AlCuTeS (0 1 1) (No. 24), top layer S, then Al, from the bulk band edges by DFT-r2SCAN => electron affinity 4.41 eV
Be$_{2}$SeS (1 0 3) (No. 122), top layer half a plane of Be, then Se, from the bulk band edges by DFT-r2SCAN => electron affinity 3.19 eV